DFT results

SevenNet-0+D3(BJ) (machine-learned potential) predicts that NaBiZr$_2$O$_6$ (#123) has a lowest optical phonon at the zone centre (negative if imaginary) of -174.0 cm⁻¹.
PBE+D3(BJ) predicts that HfZrSe$_4$ (#164) (+2% biaxial strain in the (0001) plane, other dimensions held) (remark: without LO-TO splitting) has a top optical phonon of 246 cm-1.
DFT (PBEsol) gives a sheet of GeBiSbTe₄ (uniaxial Δa/a0 = +3% at fixed transverse dimensions, with a the shortest lattice vector) a computed smallest direct gap of 0.419 eV.
PBE+U predicts that Gd2Re3Al2B4 (C2/c) has a volume of 14.3 Å³/atom.
r2SCAN meta-GGA predicts that TiTaWSi$_6$ (#3) has a mean distance from the W site to its 10 nearest neighbours of 2.661 Å.
DFT (PBEsol) predicts that an atomically thin sheet of HfSeO (+1% biaxial strain in its plane) (remark: without LO-TO splitting) has a top optical phonon of 445 cm-1.
DFT-LDA predicts that SiGe (Pmm2) (-1.5% biaxial strain in the (001) plane) has a lattice constant a of 3.847 Å, a lattice constant b of 11.53 Å, a lattice constant c of 5.561 Å, a density of 4.067 g/cm³, a mean distance to the nearest neighbour of 2.355 Å and a shortest distance from Ge to its first shell of neighbours of 2.368 Å.
AM05 gives Ge2Si (I4/mmm) a volume of 17.2 Å³/atom.
CHGNet 0.3.0 (machine-learned potential) predicts that GaAl$_2$P$_3$ (#8) (+3% uniaxial strain along [001]) has an energy relative to the unstrained cell of 2.790 meV/atom and a uniaxial stress, positive in tension of 1.472 GPa.
rev-vdW-DF2 gives Si5Ge4Sn (R3m) (+1.6% biaxial strain in the (0001) plane, other dimensions held) a computed band gap of 0.00 eV.
MACE-MPA-0+D3(BJ) (machine-learned potential) gives ZrS$_3$ (#11) a volume of 20.7 Å³/atom.
DFT (PBE) predicts that InAlO$_3$ (#161) (remark: doubtful: it includes the strain energy of another functional's geometry) has an energy of formation of -2.20 eV/atom.